[Hf(C$_{7}$H$_{4}$O$_{3}$)(OH)$_{4}$]²⁻ dissolved in water, octahedral, singlet, ligand bound by 1 carboxyl O and 1 phenolic O; ligand, in any protonation state: salicylate | ωB97M-V/SMD//B3LYP-D4 with no outer waters | Wiberg bond order from Hf to the ligand's phenolic O 0.52 | Wiberg bond order from Hf to the ligand's carboxyl O 0.43 | lowest Wiberg bond order from Hf to hydroxide 0.66 | highest Wiberg bond order from Hf to hydroxide 0.71